We ran r2SCAN on ZnTi2Se4 (#227) and found that its maximum local magnetic moment is 0.85 Bohr magnetons and its Fermi-level spin polarization magnitude is 98 %. We ran r2SCAN on Lu2CI2 (#166) and found that its clamped-ion permittivity ε∞ computed with the r2SCAN functional is 7.86. We ran r2SCAN on Sc2PtSi2 (#12) and found that its magnetic moment per atom is 0.10 μB per atom. When Ce2NpO6 (P-3m1) is calculated with r2SCAN (remark: the magnetic order is undecided), the maximum local magnetic moment is 2.59 Bohr magnetons, the saturation magnetisation μ_0M_s is 0.29 T and the min(E_non-FM) − EFM is 0.0 meV per magnetic atom. When Hf2ON2 (#164) is calculated with HSE06, the calculated minimum direct energy gap is 3.09 eV. We ran r2SCAN+U on Mn2As2O7 (C2) and found that its E_f is -1.75 eV atom⁻¹. When Cs2RbInO3 (C2/m) is calculated with HSE06, the calculated minimum direct energy gap is 3.56 eV. When MgMn4BeAs4 (I-42m) is calculated with r2SCAN, the mean atomic volume is 19.8 Å³ per atom. When KSi2As3 (C2/m) is calculated with r2SCAN, the mean atomic volume is 27.0 Å³ per atom. We ran r2SCANh on PbLaO2Cl (#107) and found that its magnetic moment per atom is 0.00 μB per atom. When LiAlO2 (#33) (start: r²SCAN) is calculated with GW (G0W0 from r2SCAN), the calculated band gap is 8.50 eV. We ran a test of r2SCAN's magnetic order (no splitting calculated) on NaMnSi2O6 (C2/c) and found that its average altermagnetic spin splitting (HSE06) is 0.000 eV. We ran r2SCAN on TlHgF3 (Pm-3m) and found that its calculated density is 8.27 g/cm^3 and its cohesive energy (E_coh) is 2.74 eV atom⁻¹. We ran HSE06 on CsAu2As (#92) and found that its calculated minimum direct energy gap is 1.92 eV. We ran r2SCAN+rVV10 on CdGaAlTe4 (#82) and found that its mean atomic volume is 32.0 Å³ per atom. Measurements on Ag2PtCl6 (Fm-3m) find a formation enthalpy of -527 kJ/mol, or -0.607 eV/atom (single crystal, 298 K). We ran optB86b-vdW on Ag2PtCl6 (#148) and found that its E_f is -0.64 eV atom⁻¹.